Calculated properties

alpha-quartz O₂Si (P3₂21), sulfur-copper pair (S_O–Cuᵢ), charge 0, spin 1/2, about C1 symmetry, nucleus: Cu with 2 O at 2.15 to 2.22 Å, 1 S at 2.22 Å and 1 Si at 2.26 Å, part of the defect and with the most spin by hybrid DFT (HSE06) (remark: transition-metal guests' couplings missed their lab check; this charge is never the stable one; much of the isotropic part may be the PAW potential's error; the orbital term is left out, and may be large) -> A_iso(⁶³Cu) 1298 MHz